Calculated properties

| compound | symmetry | system | method | remark | result |
|---|---|---|---|---|---|
| baddeleyite-type HfO2 | - | Y_Hf-C_O, lowest-energy configuration for each charge state | HSE06 | the supercell may bias an open shell's anisotropy; it may have changed its form; not checked against measurements | ε(+3/+2) − E_VBM at -2% biaxial (001) strain 2.623 eV |
| hexagonal NbSi2 | P6222, no. 180 | germanium diffusing by the vacancy mechanism, replacing silicon, with a silicon-site vacancy as its partner | PBEsol on r2SCAN geometries | not checked against measurements | solute–vacancy binding enthalpy at 0 K (positive when the pair is bound) 0.17 eV |
| initially bare m-WO3(001) after adsorption of 2.8 HF/nm² | - | reaction HF(g) → HF(surface, split or whole), periodic surface cell, 1.08 nm² in area | r2SCAN+rVV10 | not checked against measurements | mean energy change of the reaction on going from zero to this coverage -1.05 eV; mean ΔE_rxn from 1.8 nm⁻² up to this coverage -1.00 eV |
| amorphous indium-zinc oxide (2:1 In:Zn) | - | O atom (bonded to 3 In; 2.70 Å from the defect) at an O vacancy (charge +2; the missing O was bonded to 3 In; nearest metals In at 2.4 Å, In at 2.5 Å, Zn at 2.8 Å, In at 3.2 Å and In at 3.4 Å) | LAK on r2SCAN geometries | such values missed their lab check; a learned potential made the glass | nuclear quadrupole coupling constant C_Q of ¹⁷O 5.04 MHz |
| β-Ga2O3 | C2/m | Ca on Ga's site next to Li on Ga's site, charge 0, spin 1/2, on the Ga site with 4 O at a mean 1.84 Å and the Ga site with 6 O at a mean 2.00 Å, about C1 symmetry, nucleus: Ga with 5 O at 1.87 to 2.04 Å, 3.95 Å from the atom with the most spin | DD-PBE0 on HSE06 geometries | the isotropic part lacks core polarization | isotropic hf interaction constant a of ⁶⁹Ga -6.05 MHz; b(⁶⁹Ga) (axial hf term, A∥ = a + 2b) 0.48 MHz |
| rearranged amorphous Al2O3 with OH, then modified by adding 7.2 HF per nm² | - | recoil ejection of AlF2 from the surface, Al at z_top − 1.99 Å (z_top = highest atom), AlF2 kicked as one unit along the outward normal, bonded to the surface via 1 Al-O and 2 Al-F, A = 1.11 nm², T = 0 K | r2SCAN molecular dynamics | not checked against measurements; a learned potential made the glass | estimated kinetic energy of outward center-of-mass motion of escaped AlF3 for a recoil of 13.73 eV 4.75 eV |
| orthorhombic Ni2Si | Pnma, no. 62 | freestanding [100]-oriented nanowire, 0.81 nm in diameter,, wire stoichiometry Ni16Si8, 24 atoms in the 1D unit cell | RPBE on rescaled r2SCAN geometries | this method missed its lab check on elements' work functions; partly reconstructed from the ideal cut | work function Φ 4.65 eV |
| an adlayer of CH on Al/Cu-terminated η2-CuAl(001) (axes b < c < a) | - | 1.23 nm² cell | rev-vdW-DF2 | - | electron work function at a surface coverage of 0.8 nm⁻² 4.04 eV; mean Bader partial charge summed over each adsorbate, at 0.8 adsorbates per square nanometer -1.67 e; electron work function at a surface coverage of 4.1 nm⁻² 4.02 eV; mean Bader partial charge summed over each adsorbate, at 4.1 adsorbates per square nanometer -1.69 e |
| Ru at the Σ17 (410)[001] symmetric tilt grain boundary in fcc Cu | - | substituting for Cu, 1.26 solute atoms per nm² | PBEsol + Landauer transport | the same calculation in r2SCAN missed its lab check on pure metals' clean boundaries; what a magnetic solute adds depends strongly on the functional; the functionals differ on the solute's moment; may not be converged; its magnetic state is unsure | specific resistance for spin-up electrons 0.605 fΩ m²; AR_↓ 0.605 fΩ m² |
| SiH4 adsorbed on Si-terminated MnP-type RhSi(011) (axes b < a < c) precovered with 4.4 CH2CHCH2 per nm² | - | slab area 1.58 × 10⁻¹⁴ cm² per cell | rev-vdW-DF2 | - | net charge of the adsorbed species by Bader analysis 0.00 e; ΔWF on adsorption 0.02 eV; highest harmonic wavenumber of the adsorbate 2188 cm-1 |
| Ge | Fd-3m | cleavage through a sheet of Sn on Ge sites in the (111) plane, 1.79 Sn per nm² or 1 per 4 primitive cells of the plane, neutral cell, cut between atomic planes 2.46 Å apart | r²SCAN | not checked against measurements; less certain, as the guest may lift the face's reconstruction | change in relaxed work of separation per Sn atom (bulk-to-surface segregation energy, negative if embrittling) -0.43 eV; relative change in relaxed W_sep vs. the pure crystal -5.2 %; ideal work of separation to form two relaxed surfaces 2.21 J/m2 |
| rearranged bare β-Si3N4(0001) after hydrogen adsorption to a coverage of 4.0 nm⁻² | - | reaction H(g) → H(surface), periodic surface cell, 1.50 nm² in area | r2SCAN+rVV10 | not checked against measurements; its edge-sharing tetrahedra may be unusually reactive | mean energy change of the reaction on going from zero to this coverage -3.76 eV |
| wurtzite Al0.67Sc0.33N(0001) thin-film capacitor with its top and bottom Mo(110) electrodes shorted together | - | 8 cation planes thick, ordered alloy with zigzag chains of the rarer cation, bcc Mo strained to fit the film, abrupt single-domain model, with W in place of the metal of the electrode's first plane at its top interface, polarized toward the top interface | HSE06 band edges on the r2SCAN+rVV10 line-up | this method missed its lab check | electron injection barrier at the electrode from which the polarization points away 1.43 eV; electron barrier height for polarization directed toward the interface 1.84 eV; hole barrier height for polarization directed away from the interface 2.84 eV; hole SBH at the interface on the head side of the polarization vector 2.43 eV |
| (111) surface of silicon with one Cl atop every top-layer Si atom | - | etch step (*Si)3SiCl + H(g) → (*Si)2SiHCl + *Si• (H• breaking the Si-Si back bond), periodic surface cell, 1.15 nm² in area | rev-vdW-DF2//r2SCAN+rVV10 | not checked against measurements | ΔE_ads before reaction (negative if bound) -0.06 eV; energy of reaction, separated reactants to product -0.70 eV |
| antipolar orthorhombic (Pbca) Hf0.5Zr0.5O2 with Cr on 12.5% of the cation sites and compensating vacancies on 3.12% of the O sites | - | stress-free, one quasi-random Hf14Zr14Cr4O62 cell | r2SCAN+rVV10 | - | effective coordination number of Cr 5.7; mean bond length around Cr 2.028 Å; effective coordination number of Hf 6.6; mean bond length around Hf 2.119 Å; effective coordination number of Zr 6.7; mean bond length around Zr 2.141 Å |
| α-cristobalite SiO2(101) slab with 4.9 single Si–OH groups per square nanometer of surface | - | reaction O-SiH3* + HCOOH → O-SiH2(O2CH)* + H2 (co-reactant's ligand exchange; following O-H* + SiH3(NiPr2) → O-SiH3* + HNiPr2; the grafted Si is bonded to one O of the surface), simulation box cross-sectional area: 1.63 nm2 | HSE06-D3(BJ)//r2SCAN+rVV10 with a CCSD(T) cluster correction | r2SCAN+rVV10 missed its lab check on barriers | barrier height ΔE‡ referenced to the adsorbed reactant state 1.54 eV; ΔE_TS (vs. separated reactants) 0.78 eV; E_a,rev (from adsorbed products) 1.73 eV |